DFT results

compound	case	method	remark	log10 of the reaction probability per collision from the gas (300 °C, if the layer doesn't block it)
H abstraction from adsorbed Mo((CH₃)₃CN)2(N(CH₃)₂)2, giving Mo((CH₃)₃CN)2(CH₃NCH₂)(N(CH₃)₂)* and H*, on Mo(110) at a CO precoverage of 9.1 nm⁻²	supercell area of 1.75 nm²	harmonic transition-state theory on r2SCAN+rVV10//rev-vdW-DF2	the same calculation in rev-vdW-DF2 missed its lab check on clean surfaces' barriers; any barrier to entering the layer is left out; may be too fast, as any rise to the separated fragments isn't counted	-0.4
HCOOH* → CHOH* + O* on Ir(111) at an hfac precoverage of 1.9 nm⁻²	1.61 nm² cell, hfac: hexafluoroacetylacetonate	harmonic transition-state theory on RPBE//rev-vdW-DF2	any barrier to entering the layer is left out	-20.0